Calculated properties

| Formula | Symmetry | Theory | Theoretical band gap [eV] |
|---|---|---|---|
| Li2TeO4 | C2/c | r²SCAN | 3.31 |
| LuSeCl | Pmmn | HSE | 3.06 |